r²SCAN+rVV10 predicts that the etch step (*Si)2(*SiCl)SiCl + Cl(g) → (*Si)2SiCl2 + *SiCl• (Cl• breaking the Si-Si dimer bond; biaxially strained by +2%) on dimer-reconstructed Si(100)-(2×1) surface with each dimer atom capped by one Cl (periodic surface cell, 1.23 nm² in area) has a Si-Cl distance of the newly formed bond in the product of 2.07 Å.